Calculated properties

Within r2SCAN on r2SCAN+rVV10 geometries, the reaction Si-N + HF → Si-F + H-N of one molecule with one Si-N bond in a-Si4O5N2 (one representative bond, length 1.71 Å, reacting Si center with 1 O and 3 N neighbors, departing N with 3 Si at 113° and 119° relative to the bond) (remark: not checked against measurements; a learned potential made the glass) is found to have an initial-state energy (molecule next to the bond) referenced to the free gas and the bare glass of -0.36 eV.
The reaction Sc-O + H2O → Sc-OH + H-O of one molecule with one Sc-O bond in a-Sc2O3 (local geometry of one bond selected for a low transition state: length 2.02 Å, Sc–O–Sc angles involving it 98° and 123°, 6 O nearest neighbours at the attacked Sc, 3 Sc at the leaving O) was studied in rev-vdW-DF2 on r2SCAN+rVV10 geometries (remark: not checked against measurements; a learned potential made the glass; other bonds change too; the search is unsure in glasses with a metal), where its initial-state energy (molecule next to the bond) referenced to the free gas and the bare glass equals 0.04 eV.
The reaction Si-OH + H2O → Si-OH + H2O of one molecule with one Si-OH bond in SiO2 glass with six Si atoms per OH group (represented by Si36O75H6) (single typical site, bond length 1.6 Å, target Si coordination: 4 O, leaving O coordination: 1 H and 1 Si, angle to the bond at O: 126°) was studied in r2SCAN on r2SCAN+rVV10 geometries (remark: not checked against measurements; the glass is a bond-switching model; other bonds change too), where its initial-state energy (molecule next to the bond) referenced to the free gas and the bare glass equals 0.19 eV.
Within r2SCAN on r2SCAN+rVV10 geometries, the reaction Al-O + H2O → Al-OH + H-O of one molecule with one Al-O bond in a-MgAl2O4 (single typical site: bond length 1.78 Å, Al under attack with 4 O neighbors, departing O with 3 Al neighbors and angles to the bond of 112° and 117°) (remark: not checked against measurements; a learned potential made the glass; other bonds change too; the search is unsure in glasses with a metal) is found to have an initial-state energy (molecule next to the bond) referenced to the free gas and the bare glass of 0.33 eV.
The reaction Si-CH3 + CH3OH → Si-OCH3 + CH4 of one molecule with one Si-CH3 bond in Si27C18O45H54 supercell representing low-k OSG (SiCOH) with 2 terminal methyls per 3 Si (at a typical Si–C linkage of 1.83 Å, target Si bonded to 3 O and 1 C, leaving C to 3 H and 1 Si, with Si–C–X angles of 109°, 111° and 112°) was studied in r2SCAN on r2SCAN+rVV10 geometries (remark: not checked against measurements; the glass is a bond-switching model), where its initial-state energy (molecule next to the bond) referenced to the free gas and the bare glass equals -0.14 eV.
Within r2SCAN on r2SCAN+rVV10 geometries, the reaction Si-O + H2 → Si-H + H-O of one molecule with one Si-O bond in H-free amorphous silicon oxycarbide with 9 at.% C (Si42C10O64 model) (single typical site: bond length 1.61 Å, Si under attack with 4 O neighbors, departing O with 2 Si neighbors and a bond angle of 129°) (remark: not checked against measurements; the glass is a bond-switching model) is found to have an initial-state energy (molecule next to the bond) referenced to the free gas and the bare glass of 0.40 eV.
Within r2SCAN on r2SCAN+rVV10 geometries, the reaction Si-O + HCl → Si-Cl + H-O of one molecule with one Si-O bond in fluorosilicate glass (SiOF) with 7% F (modelled as Si36F8O68) (at one 1.6 Å bond picked as typical, with the attacked Si bonded to 3 O and 1 F, and the leaving O to 2 Si at an angle of 136° to the bond) (remark: not checked against measurements; the glass is a bond-switching model) is found to have an initial-state energy (molecule next to the bond) referenced to the free gas and the bare glass of 1.10 eV.
The reaction Si-N + H2S → Si-SH + H-N of one molecule with one Si-N bond in amorphous Si36N22C28H54 (SiCN:H, [H] = 39 at.%) (one representative scissile bond of 1.75 Å making angles of 119° and 143° at N, first shells: 1 N and 3 C around the attacked Si, 3 Si around the leaving N) was studied in PBE0-D3(BJ) on r2SCAN+rVV10 geometries (remark: not checked against measurements; the glass is a bond-switching model), where its initial-state energy (molecule next to the bond) referenced to the free gas and the bare glass equals -0.31 eV.
Within PBE0-D3(BJ) on r2SCAN+rVV10 geometries, the reaction Ta-O + NH3 → Ta-NH2 + H-O of one molecule with one Ta-O bond in a-Ta2O5 (single typical site: bond length 2.07 Å, Ta under attack with 6 O neighbors, departing O with 3 Ta neighbors and angles to the bond of 106° and 106°) (remark: not checked against measurements; a learned potential made the glass; other bonds change too; the search is unsure in glasses with a metal) is found to have an initial-state energy (molecule next to the bond) referenced to the free gas and the bare glass of 0.46 eV.
Within r2SCAN on r2SCAN+rVV10 geometries, the reaction Si-O + H2 → Si-H + H-O of one molecule with one Si-O bond in OSG network (SiCOH) of composition Si30C10O55H30 with a third as many CH3 groups as silicon atoms (scissile bond 1.63 Å, one site picked for low product energy, Si reaction center bound to 3 O and 1 C, departing O bound to 2 Si at 145° from the scissile bond) (remark: not checked against measurements; the glass is a bond-switching model) is found to have an initial-state energy (molecule next to the bond) referenced to the free gas and the bare glass of 0.03 eV.
The reaction Si-O + H2 → Si-H + H-O of one molecule with one Si-O bond in organosilicate glass (SiCOH) with CH2 as a quarter of its bridges (modelled as Si32C16O48H32) (at one 1.63 Å bond picked as typical, with the attacked Si bonded to 4 O, and the leaving O to 2 Si at an angle of 128° to the bond) was studied in r2SCAN on r2SCAN+rVV10 geometries (remark: not checked against measurements; the glass is a bond-switching model), where its initial-state energy (molecule next to the bond) referenced to the free gas and the bare glass equals -0.04 eV.
The reaction Si-C + H2O → Si-OH + H-C of one molecule with one Si-C bond in hydrogenated a-SiC containing 42 atom % H (Si40C44H60 supercell) (site: one bond selected for low TS energy, length: 1.9 Å, attacked Si neighbours: 4 C, leaving C neighbours: 4 Si, angles to the bond at C: 86°, 121°, 122°) was studied in PBE0-D3(BJ) on r2SCAN+rVV10 geometries (remark: not checked against measurements; the glass is a bond-switching model), where its initial-state energy (molecule next to the bond) referenced to the free gas and the bare glass equals -0.26 eV.
The reaction Si-O + HCl → Si-Cl + H-O of one molecule with one Si-O bond in amorphous SiO2 (at one 1.62 Å bond picked as typical, with the attacked Si bonded to 4 O, and the leaving O to 2 Si at an angle of 142° to the bond) was studied in rev-vdW-DF2 on r2SCAN+rVV10 geometries (remark: not checked against measurements; a learned potential made the glass), where its initial-state energy (molecule next to the bond) referenced to the free gas and the bare glass equals -0.27 eV.
The reaction Al-O + CH3OH → Al-OCH3 + H-O of one molecule with one Al-O bond in amorphous Al2O3 (at one 2.08 Å bond picked for a low transition state, with the attacked Al bonded to 5 O, and the leaving O to 3 Al at angles of 88° and 125° to the bond) was studied in r2SCAN+rVV10 (remark: not checked against measurements; a learned potential made the glass; other bonds change too; the search is unsure in glasses with a metal), where its initial-state energy (molecule next to the bond) referenced to the free gas and the bare glass equals 1.04 eV.
Within rev-vdW-DF2 on r2SCAN+rVV10 geometries, the reaction Si-O + H2O → Si-OH + H-O of one molecule with one Si-O bond in a-MgSiO3 (at a representative 1.62 Å Si–O bond, with the attacked Si coordinated by 4 O, and the leaving O by 1 Si and 2 Mg at 98° and 130° to that bond) (remark: not checked against measurements; a learned potential made the glass; other bonds change too; the search is unsure in glasses with a metal) is found to have an initial-state energy (molecule next to the bond) referenced to the free gas and the bare glass of -1.07 eV.
The reaction Si-O + HBr → Si-Br + H-O of one molecule with one Si-O bond in a-Si2N2O (a single 1.62 Å bond, picked for its low TS energy, between the attacked Si (bound to 2 O, 2 N) and the leaving O (bound to 2 Si, bond angle 120°)) was studied in r2SCAN on r2SCAN+rVV10 geometries (remark: not checked against measurements; a learned potential made the glass), where its initial-state energy (molecule next to the bond) referenced to the free gas and the bare glass equals 0.86 eV.
Within rev-vdW-DF2 on r2SCAN+rVV10 geometries, the reaction Si-N + HF → Si-F + H-N of one molecule with one Si-N bond in amorphous SiBCN with 8 at.% H (Si28B24N54C8H10 model) (one bond picked for low TS energy, r = 1.86 Å, attacked Si coordination: 3 N + 1 C, leaving N coordination: 3 Si (107°, 119° to the bond)) (remark: not checked against measurements; the glass is a bond-switching model; this glass's gap and easiest reactions may be those of defects) is found to have an initial-state energy (molecule next to the bond) referenced to the free gas and the bare glass of -0.84 eV.
The reaction Si-N + NH3 → Si-NH2 + H-N of one molecule with one Si-N bond in Si52N56H16 supercell representing Si-rich amorphous SiN:H with 13 at% H (at one 1.78 Å bond selected for its low-energy transition state, attacked Si coordinated to 3 N and 1 Si, leaving N to 3 Si at 103° and 113° to that bond) was studied in r2SCAN on r2SCAN+rVV10 geometries (remark: not checked against measurements; the glass is a bond-switching model), where its initial-state energy (molecule next to the bond) referenced to the free gas and the bare glass equals -0.67 eV.
The reaction P-O + NH3 → P-NH2 + H-O of one molecule with one P-O bond in phosphosilicate glass (PSG) with P:Si = 1:8 (Si32P4O74 model) (breaking one 1.58 Å bond picked to give a low-energy product, where the target P has 4 bonds to O and the outgoing O has 1 to P and 1 to Si, meeting at 147°) was studied in PBE0-D3(BJ) on r2SCAN+rVV10 geometries (remark: not checked against measurements; the glass is a bond-switching model; other bonds change too), where its initial-state energy (molecule next to the bond) referenced to the free gas and the bare glass equals -0.51 eV.
Within PBE0-D3(BJ) on r2SCAN+rVV10 geometries, the reaction Si-O + HF → Si-F + H-O of one molecule with one Si-O bond in BPSG with an atomic ratio B:P:Si = 3:2:14 (modeled as Si28B6P4O75) (single typical site: bond length 1.62 Å, Si under attack with 4 O neighbors, departing O with 2 Si neighbors and a bond angle of 143°) (remark: not checked against measurements; the glass is a bond-switching model) is found to have an initial-state energy (molecule next to the bond) referenced to the free gas and the bare glass of -0.17 eV.
Within r2SCAN on r2SCAN+rVV10 geometries, the reaction Ge-O + H2O → Ge-OH + H-O of one molecule with one Ge-O bond in a-GeO2 (single typical site: bond length 1.75 Å, Ge under attack with 4 O neighbors, departing O with 2 Ge neighbors and a bond angle of 122°) (remark: not checked against measurements; a learned potential made the glass; other bonds change too) is found to have an initial-state energy (molecule next to the bond) referenced to the free gas and the bare glass of -0.38 eV.
Within PBE0-D3(BJ) on r2SCAN+rVV10 geometries, the reaction Si-O + NH3 → Si-NH2 + H-O of one molecule with one Si-O bond in amorphous SiOCN with 11% H (modelled as Si40O40N18C10H14) (at one 1.64 Å bond picked as typical, with the attacked Si bonded to 4 O, and the leaving O to 2 Si at an angle of 114° to the bond) (remark: not checked against measurements; the glass is a bond-switching model) is found to have an initial-state energy (molecule next to the bond) referenced to the free gas and the bare glass of -0.37 eV.
The reaction Si-H + HF → Si-F + H2 of one molecule with one Si-H bond in amorphous Si46N32C26H28 (SiCN:H, [H] = 21 at.%) (local environment of one 1.48 Å bond selected for low product-state energy: target Si linked to 1 H and 3 N, outgoing H to 1 Si) was studied in rev-vdW-DF2 on r2SCAN+rVV10 geometries (remark: not checked against measurements; the glass is a bond-switching model; this glass's gap and easiest reactions may be those of defects), where its initial-state energy (molecule next to the bond) referenced to the free gas and the bare glass equals -0.40 eV.
Within rev-vdW-DF2 on r2SCAN+rVV10 geometries, the reaction Si-O + H2O → Si-OH + H-O of one molecule with one Si-O bond in a-Hf2Si2O5N2 (representative scissile bond of 1.59 Å, attacked Si center bearing 3 O and 1 N, departing O 2-fold coordinated by Si with a bond angle of 171°) (remark: not checked against measurements; a learned potential made the glass; other bonds change too; the search is unsure in glasses with a metal) is found to have an initial-state energy (molecule next to the bond) referenced to the free gas and the bare glass of -1.63 eV.
The reaction Si-H + H2O → Si-OH + H2 of one molecule with one Si-H bond in Si44N62H26 model of a-SiN:H with 20% hydrogen content (a single 1.47 Å bond taken as typical, Si under attack has 1 Si–H and 3 Si–N bonds, leaving H is bonded to 1 Si) was studied in r2SCAN+rVV10 (remark: not checked against measurements; the glass is a bond-switching model), where its initial-state energy (molecule next to the bond) referenced to the free gas and the bare glass equals -0.82 eV.
Within rev-vdW-DF2 on r2SCAN+rVV10 geometries, the reaction Si-O + H2O → Si-OH + H-O of one molecule with one Si-O bond in amorphous La2Si2O7 (at one 1.64 Å bond picked as typical, with the attacked Si bonded to 4 O, and the leaving O to 1 Si and 2 La at angles of 95° and 118° to the bond) (remark: not checked against measurements; a learned potential made the glass; other bonds change too; the search is unsure in glasses with a metal) is found to have an initial-state energy (molecule next to the bond) referenced to the free gas and the bare glass of -0.16 eV.
Within r2SCAN+rVV10, the reaction Mg-O + H2O → Mg-OH + H-O of one molecule with one Mg-O bond in a-CaMgSi2O6 (at one 2.1 Å bond picked for a low transition state, with the attacked Mg bonded to 4 O, and the leaving O to 1 Si, 1 Mg and 2 Ca at angles of 92°, 97° and 110° to the bond) (remark: not checked against measurements; a learned potential made the glass; other bonds change too; the search is unsure in glasses with a metal; includes a lasting rearrangement of the glass) is found to have an initial-state energy (molecule next to the bond) referenced to the free gas and the bare glass of -0.55 eV.
The reaction La-O + NH3 → La-NH2 + H-O of one molecule with one La-O bond in amorphous LaAlO3 (at one 2.28 Å bond picked for a low transition state, with the attacked La bonded to 6 O, and the leaving O to 3 La at angles of 103° and 114° to the bond) was studied in rev-vdW-DF2 on r2SCAN+rVV10 geometries (remark: not checked against measurements; a learned potential made the glass; other bonds change too; the search is unsure in glasses with a metal), where its initial-state energy (molecule next to the bond) referenced to the free gas and the bare glass equals -0.72 eV.
Within r2SCAN+rVV10, the reaction Al-O + H2O → Al-OH + H-O of one molecule with one Al-O bond in amorphous Al3O3N (at one 1.79 Å bond picked as typical, with the attacked Al bonded to 2 O and 2 N, and the leaving O to 3 Al at angles of 89° and 131° to the bond) (remark: not checked against measurements; a learned potential made the glass; other bonds change too; the search is unsure in glasses with a metal) is found to have an initial-state energy (molecule next to the bond) referenced to the free gas and the bare glass of 1.10 eV.
The reaction Zr-O + NH3 → Zr-NH2 + H-O of one molecule with one Zr-O bond in a-ZrO2 (local geometry of one bond selected for a low transition state: length 2.03 Å, Zr–O–Zr angles involving it 106° and 110°, 7 O nearest neighbours at the attacked Zr, 3 Zr at the leaving O) was studied in r2SCAN+rVV10 (remark: not checked against measurements; a learned potential made the glass; other bonds change too; the search is unsure in glasses with a metal), where its initial-state energy (molecule next to the bond) referenced to the free gas and the bare glass equals -0.36 eV.
The reaction Si-N + NH3 → Si-NH2 + H-N of one molecule with one Si-N bond in a-Si3N4 (single typical site: bond length 1.74 Å, Si under attack with 4 N neighbors, departing N with 3 Si neighbors and angles to the bond of 109° and 130°) was studied in r2SCAN+rVV10 (remark: not checked against measurements; a learned potential made the glass; other bonds change too), where its initial-state energy (molecule next to the bond) referenced to the free gas and the bare glass equals 1.31 eV.
Within r2SCAN on r2SCAN+rVV10 geometries, the reaction Si-O + H2O → Si-OH + H-O of one molecule with one Si-O bond in OSG network (SiCOH) of composition Si22C22O33H66 with as many CH3 groups as silicon atoms (representative scissile bond of 1.63 Å, attacked Si center bearing 3 O and 1 C, departing O 2-fold coordinated by Si with a bond angle of 148°) (remark: not checked against measurements; the glass is a bond-switching model) is found to have an initial-state energy (molecule next to the bond) referenced to the free gas and the bare glass of -0.13 eV.